Compound & System & Theory & Remark & Result \\
\hline
peroxide O-O bond arising from self-trapping of holes (net charge +2) in amorphous In-Ga-Zn-O with [In]:[Ga]:[Zn] = 10:1:1 & within a few Å of an O site at E$_V$, initially d(O–Zn) = 1.99 Å and d(O–In) = 2.00, 2.05 Å & HSE06 (relaxed in HSE06) & a learned potential made the glass; not checked against measurements, and a related check on crystals missed; one site in one model; includes a lasting rearrangement of the glass; a lower form of another sort isn't counted & effective correlation energy U -0.66 eV \\
interstitial H atom near the interface of a HfO$_2$ layer on Si(001) & 0.9 Å into the Si from interface 1, the upper (001) face of Si against HfO2, bonded to 1 O at charge +1, bonded to 1 Si at charge -1 & DFT-HSE06 & one site in one model; its depth differs with its charge; this method missed its lab check & effective correlation energy U (charge 0) -1.81 eV \\
substitutional nitrogen impurity (N_O) in amorphous InGaZnO$_4$ & at an O site originally bonded to Ga at 1.88 Å, Zn at 2.06 Å, Ga at 2.15 Å, In at 2.18 Å & DFT-HSE06 & a learned potential made the glass; not checked against measurements, and a related check on crystals missed; a single hole may be bound too weakly; one site in one model; may include the glass's own relaxation; includes a lasting rearrangement of the glass & effective correlation energy U 0.01 eV \\
interstitial O in amorphous In-Zn oxide (In:Zn = 5:1) & at a site where it rests at charge 0 as a peroxide ion, with O bonded to Zn at 1.98 Å, Zn at 2.05 Å, In at 2.22 Å, and O bonded to Zn at 2.01 Å, In at 2.42 Å, In at 2.44 Å & DD-PBE0 & a learned potential made the glass; not checked against measurements, and a related check on crystals missed; a single hole may be bound too weakly; one site in one model; includes a lasting rearrangement of the glass & effective correlation energy U -1.06 eV \\
Si vacancy near the interface of SiO2 on Si(001) under 1.5% biaxial compression & depth 7.7 Å in Si (interface 1), site coordinated by 4 Si & TASK & one site in one model; the same calculation in HSE06 missed its lab check & effective correlation energy U (charge +1) 0.26 eV; effective correlation energy U (charge 0) 0.58 eV; effective correlation energy U (charge -1) 0.36 eV \\
O$_2$ molecule at an interstitial site in amorphous InGaZnO with an In:Ga:Zn ratio of 1:4:1 & adjacent to a void, where the charge 0 state is a triplet O$_2$ molecule with no metal bound to either O & DD-PBE0 & a learned potential made the glass; not checked against measurements, and a related check on crystals missed; one site in one model & effective correlation energy U -0.03 eV \\
interstitial hydrogen near the interface between amorphous ZrO$_2$ and the underlying amorphous Al$_2$O$_3$ & depth of 0.6 Å in amorphous Al$_2$O$_3$ from interface 1, 1 O neighbor(s) in charge state +1, 2 Zr neighbor(s) in charge state -1 & HISS & one site in one model; the same calculation in HSE06 missed its lab check & effective correlation energy U (charge 0) -3.41 eV \\
substitutional nitrogen impurity (N_O) in an amorphous oxide of Ga and Zn in the atomic ratio 5:1 & in place of an O atom that had three Ga nearest neighbors at 1.83, 1.84 and 1.92 Å & DFT-r2SCAN & a learned potential made the glass; not checked against measurements, and a related check on crystals missed; a single hole may be bound too weakly; one site in one model & effective correlation energy U 0.23 eV \\
interstitial hydrogen near the interface between amorphous Al$_2$O$_3$ and the underlying amorphous InGaZn$_4$O$_7$ & depth of 4.5 Å in amorphous Al$_2$O$_3$ from interface 1, 1 O neighbor(s) in charge state +1, 2 Al neighbor(s) in charge state -1 & TASK & one site in one model; the same calculation in HSE06 missed its lab check & effective correlation energy U (charge 0) -4.10 eV \\
O vacancy near the amorphous Al$_2$O$_3$/amorphous InGa$_3$Zn$_2$O$_8$ interface & at a depth of 3.0 Å in amorphous Al$_2$O$_3$ from interface 1, 3-fold coordinated by Al & HISS & one site in one model; a nearby site is lower; a lower state of another sort isn't counted; a lower structure may be missing; the same calculation in HSE06 missed its lab check & effective correlation energy U (charge +1) -0.35 eV \\
substitutional nitrogen impurity (N_O) in amorphous In-Ga-Zn-O of composition In:Ga:Zn = 2:2:1 & O site with Ga–O = 1.89 Å and In–O = 2.08, 2.09 Å before defect formation & HISS & a learned potential made the glass; not checked against measurements, and a related check on crystals missed; a single hole may be bound too weakly; one site in one model & effective correlation energy U -0.89 eV \\
defect of charge +2 consisting of holes self-trapped as a peroxide in non-crystalline Ga$_2$O$_3$ & on atoms within a few Å of an O site at the top of the valence band, originally bonded to Ga at 1.84 Å, Ga at 1.90 Å & HISS & a learned potential made the glass; not checked against measurements, and a related check on crystals missed; a single hole may be bound too weakly; one site in one model; includes a lasting rearrangement of the glass & effective correlation energy U 0.15 eV \\
C vacancy near the interface of SiO2 on 4H-SiC(1-100) & 4H-SiC side of interface 1, depth 5.6 Å, site with 4 Si neighbors & TASK & one site in one model; the same calculation in HSE06 missed its lab check & effective correlation energy U (charge +1) 0.16 eV; effective correlation energy U (charge 0) 0.99 eV \\
self-trapped holes (a peroxide at charge +2) in amorphous In-Ga-Zn oxide (In:Ga:Zn = 4:1:1) & on atoms within a few Å of an O site at the top of the valence band, originally bonded to Zn at 1.98 Å, In at 2.05 Å, In at 2.13 Å & HSE06 (relaxed in HSE06) & a learned potential made the glass; not checked against measurements, and a related check on crystals missed; one site in one model & effective correlation energy U -0.91 eV \\
an O vacancy near the interface of Al2O3 on 4H-SiC(0001) & 2.9 Å into the amorphous Al2O3 from interface 1, the Si face, (0001), of 4H-SiC against Al2O3, at a site bonded to 3 Al & DFT-HSE06 & one site in one model; includes a wider rearrangement of the stack; not converged with the cell's size; a lower structure may be missing; this method missed its lab check & effective correlation energy U (charge +1) -1.77 eV \\
substitutional nitrogen impurity (N_O) in an amorphous oxide of Ga and Zn in the atomic ratio 1:2 & O site with Ga–O = 1.87 Å and Zn–O = 1.99, 2.20, 2.21 Å before defect formation & HSE06 (relaxed in HSE06) & a learned potential made the glass; not checked against measurements, and a related check on crystals missed; one site in one model & effective correlation energy U 0.69 eV \\